Calculated properties

Q: What does r2SCAN give for an O atom (bonded to 2 In and 2 Zn; 2.37 Å from the defect) at an O vacancy holding one H (charge -1; as H on metal; the missing O was bonded to 1 In and 3 Zn; nearest metals Zn at 1.7 Å, In at 2.0 Å, Zn at 2.3 Å, Zn at 3.1 Å and Zn at 3.2 Å) in InGaZnO₄ in a low-density amorphous state at 4.75 g/cm³ (remark: such values missed their lab check; a learned potential made the glass; it may ionize in a larger cell; metals trap two of the electrons, and in HSE06 such forms are almost never as stable as charge +1)?
A: The ¹⁷O quadrupolar coupling constant C_Q is -2.11 MHz and the quadrupolar asymmetry parameter η_Q is 0.64.

Task: estimate the r2SCAN result for a Ga atom (bonded to 4 O; 3.07 Å from the defect) at an O vacancy (charge +2; the missing O was bonded to 1 In, 2 Ga and 1 Zn; nearest metals Zn at 2.3 Å, In at 2.6 Å, Ga at 2.8 Å, Ga at 2.9 Å and Ga at 3.1 Å) in amorphous In-Ga-Zn oxide (In:Ga:Zn = 1:3:6) (remark: such values missed their lab check; a learned potential made the glass; the sign means little, as η is near 1).
Answer: ⁷¹Ga quadrupolar coupling constant C_Q 9.6 MHz and quadrupolar asymmetry parameter η_Q 0.92

Task: estimate the r2SCAN+rVV10 result for the reaction [C2H3O2]* + RuCpEt(CO)2 → [C2H3O2]Ru(C5H5)Et(CO)* + CO (RuCpEt(CO)2 = dicarbonyl(cyclopentadienyl)(ethyl)ruthenium) at a full inhibitor layer of acetic acid (bound by AcOH → C2H3O2* + ½ H2; 7.6 per nm²) on Ru (0001), bare (slab cell with a surface area of 1.57 nm²) (remark: not checked against measurements).
Answer: reaction energy with the products still adsorbed, referenced to the separated reactants 2.06 eV and reaction energy to the fully separated products, referenced to the separated reactants 2.19 eV

Q: What does a collision-limit estimate on ωB97M(2)//PBE0-D3(BJ) give for the gas-phase reaction Hf(CH2SiMe3)Cl3 → HfCl3 + CH2SiMe3 (remark: not checked against measurements)?
A: The log10 of the upper limit to the high-pressure-limit rate constant (s⁻¹) at 200 °C is -18.0, the log10 of the upper limit to the high-pressure-limit rate constant (s⁻¹) at 300 °C is -11.4 and the log10 of the upper limit to the high-pressure-limit rate constant (s⁻¹) at 400 °C is -6.8.

Task: estimate the PBEsol ΔSCF on r2SCAN+rVV10 geometries result for a Sn atom (in C8H26N4Sn; bonded to 4 N, and to O of the surface) of reacted Sn(NMe2)4 (turned into C8H26N4Sn (with H2 from the slab, on O)) on α-quartz SiO₂(0001) with a geminal silanol surface concentration of 9.7 × 10¹⁴ cm⁻² (coverage 0.70 × 10¹⁴ cm⁻²) (remark: its lab check passed, but had no case like this; its calibration, in a metal, may not carry over; other products may be lower).
Answer: Sn 3d5/2 binding energy (referenced to the vacuum level of the adsorbate-free surface, calibrated to one measured line) 492.71 eV

Task: estimate the HSE06 ΔSCF on r2SCAN+rVV10 geometries result for a Hf atom (in Cl3Hf; bonded to 3 Cl, and to 3 O of the surface) of the adsorbed product of the step O-H* + HfCl4 → O-HfCl3* + HCl on hydroxylated monoclinic HfO₂(001) surface (7.6 bridging OH/nm²) (coverage 0.95 × 10¹⁴ cm⁻²) (remark: its lab check passed, but had no case like this; its calibration, in a metal, may not carry over; the product may have lower forms; less sure for a transition metal in a compound).
Answer: Hf 4f7/2 binding energy (referenced to the vacuum level of the adsorbate-free surface, calibrated to one measured line) 21.95 eV

Task: estimate the CCSD(T)//PBE0-D3(BJ) result for the gas-phase reaction TeH(NEtMe) → TeH + NEtMe (remark: not checked against measurements; spin-orbit coupling is treated only roughly).
Answer: bond strength as the dissociation enthalpy at T = 298 K 171.4 kJ mol⁻¹

Q: What does LDA + Kubo-Greenwood on PBEsol geometries give for randomly located carbon interstitial defects (C_i) in Ir (space group Fm3̄m) (N_defects/N_sites = 12.0/100, static ions, directional average) (remark: not checked against measurements; spin-orbit coupling, which is left out, would probably raise it)?
A: The residual resistivity ρ_0 is 24.6 micro-ohm cm and the ratio of residual resistivity ρ_0 to defect content is 2.0 μΩ cm per % of sites.

Q: What does optB88-vdW//rev-vdW-DF2 give for the formation of SiCl₃* and Me-amd* from SiCl₃N(C(CH₃)(NCH₃))(CH₃)* on the Ni-terminated (100) facet of δ-Ni₂Si (indexed with b < a < c) (Me-amd: N,N'-dimethylacetamidinate) (remark: not checked against measurements; a lower, chelated state may have been missed)?
A: The reaction energy at infinite separation of the adsorbed species is -0.97 eV.

Q: What does DD-r2SCAN give for the point defect V_P in zinc blende InP (space group F4̄3m) (net spin moment: 1 μB for charge 0, 0 μB for charge -1) (remark: one charge is never the lowest (negative U); from an extrapolated curve; such barriers missed their lab check, and real ones can be far lower)?
A: The hole capture barrier E_b (classical, CCD, initial charge state q = -1) is 0.44 eV.

Task: estimate the LAK on r2SCAN geometries result for a Zn atom (bonded to 4 O; to 5 O without the defect; 2.10 Å from the defect) at an O vacancy (charge 0; the missing O was bonded to 2 In and 2 Zn; nearest metals Zn at 2.1 Å, In at 2.3 Å, Zn at 2.3 Å, In at 2.5 Å and Zn at 2.9 Å) in amorphous In-Ga-Zn-O (In:Ga:Zn = 5:1:6) (remark: such values missed their lab check; a learned potential made the glass; it may ionize in a larger cell).
Answer: ⁶⁷Zn C_Q 24.3 MHz

Task: estimate the RPBE on r2SCAN geometries result for one impact of a neutral 25 eV Ar atom on clean (111)-oriented copper surface (impact along the surface normal, target point offset 0.1 Å from the highest Cu, initial lateral distances 0.10 Å to top Cu and 1.36 Å to subsurface Cu (2.1 Å deep), substrate temperature 0 K, at the time of maximum force on the incident particle) (remark: not checked against measurements; one trajectory, not a mean).
Answer: potential energy V (zero for the slab at rest with the projectile far away) 16.99 eV

Q: What does r2SCAN+rVV10 give for the (010) face of orthorhombic NiSi (Pnma, b shortest), initially bare, with fluorine adsorbed at an areal density of 10.6 atoms nm⁻² (A = 1.13 nm² per surface cell) (remark: a rebuilt layer, which a real surface needn't reach; the starting surface has a lower form)?
A: The E_vac − E_F is 6.41 eV and the ΔΦ relative to the unmodified surface is 1.62 eV.

Q: What does transition-state theory on HSE06-D3(BJ)//r2SCAN+rVV10 give for the reaction Ge2H6(g) → Ge2H5* + H* (dissociative adsorption) at neighbouring atoms of two dimers in one row (bare Si and bare Si) on otherwise H-terminated Si(001)-(2×1) (lateral cell area of 2.36 nm²) (remark: r2SCAN+rVV10 missed its lab check on barriers; the saddle may be that of another motion)?
A: The base-10 logarithm of the per-site rate (s⁻¹, per free site) of barrier crossing from the gas at 1 Torr and 600 °C is 4.0, the base-10 logarithm of the per-site rate (s⁻¹, per free site) of barrier crossing from the gas at 1 Torr and 800 °C is 3.6, the base-10 logarithm of the per-site rate (s⁻¹, per free site) of barrier crossing from the gas at 1 Torr and 1000 °C is 3.4, the log10 of the rate constant in s⁻¹ from the adsorbed state at 400 °C is 10.9, the log10 of the rate constant in s⁻¹ from the adsorbed state at 600 °C is 11.1 and the log10 of the rate constant in s⁻¹ from the adsorbed state at 800 °C is 11.2.

Task: estimate the r2SCAN result for rs-AlN with 18.8% Hf and 6.25% charge-compensating vacancies on the cation sites (0 GPa, Al₃₆Hf₉N₄₈ quasirandom supercell, single configuration) (remark: the same calculation in r2SCAN+rVV10 missed its lab check).
Answer: energy difference from the wurtzite phase, E − E_wurtzite 193.0 meV per formula unit

Q: What does ωB97X-D3(BJ) give for gaseous AsCl2⁺ (singlet, cation of: arsenic dichloride)?
A: The distance from the arsenic centre to a ligand chlorine atom is 2.059 Å and the Cl–As–Cl valence angle is 102 °.